Within r2SCAN, a neutral Li interstitial in Ba2HfSe4 in P21/m (28-atom cell) is found to have a largest host-atom relaxation distance of 0.277 angstrom.